Calculations on 1T-molybdenum disulfide with r²SCAN, from the optical spectrum yield a plasma energy of the free electrons of 3.53 eV.
Calculations on La3SbSe2 (Immm, orthorhombic) (wavelength: 633, thickness: 10) with PBEsol yield a least plasma energy over polarisations of 4.00 eV, a ratio of the second-greatest to the greatest of the three principal plasma energies of 0.98, a width of the clear window above the lowest plasmon of 0.00 eV, a reflectance at 633 nm of 27 %, a plasmonic quality −ε1/ε2 at 633 nm of 0.00 and a lightness L* of 61.
With r²SCAN+rVV10, we obtain for a (010) slab of W2Si (Fddd, orthorhombic) a work function of 4.33 eV.
With HSE06+D3, we obtain for KSnAs (P63mc) a magnetic moment of 0.00 μB per atom.
With r2SCAN, we obtain for rhombohedral aluminum carbide a lattice thermal conductivity in its best direction at 300 K by the Boltzmann equation in r2SCAN of 28.53 W/(m K).
With r²SCAN+rVV10, we obtain for Cu2ZnSiTeS3 (Cm, monoclinic) a shear modulus of 34 GPa and a Young's modulus of 90 GPa.
With r²SCAN+rVV10, we obtain for a (331) slab of half-Heusler ScNiBi (no spin) (remark: may be polar) a surface energy of 1.66 J/m².
Calculations on NiPtSi2 (P2_1/m, monoclinic) with Eliashberg theory (on r²SCAN's linear response, with PBEsol's spin-orbit correction) yield a Sommerfeld coefficient γ in r2SCAN, with any correction for spin-orbit coupling of 5.43 mJ/(mol K²), a superconducting temperature by anisotropic Eliashberg theory in r2SCAN, with any correction for spin-orbit coupling of 0.6 K, an electron-phonon coupling λ of 0.429, a superconducting temperature by isotropic Eliashberg theory in r2SCAN, with any correction for spin-orbit coupling of 0.6 K, a London penetration depth without defects in r2SCAN, with any correction for spin-orbit coupling of 51 nm and a coherence length without defects in r2SCAN, with any correction for spin-orbit coupling of 908 nm.
With r2SCAN, we obtain for Ir5Pt4 (I4/mmm, tetragonal) a magnetic moment of 0.00 μB per atom.
With r²SCAN+rVV10, we obtain for a (101) slab of Sr4TiN4 (P-1, triclinic) a surface energy of 1.02 J/m².
With Boltzmann equation in r²SCAN, we obtain for CaFeTeO6 (C2, monoclinic) a share of the lattice thermal conductivity that is tunnelling between modes at 300 K by the Boltzmann equation in r2SCAN of 2.96 % and a mean width of the phonons, as a share of their frequency, in r2SCAN at 300 K of 1.5 %.
Calculations on a (20-25) slab of Cr3N2 (R-3c, rhombohedral) with r2SCAN yield a work function of 3.76 eV.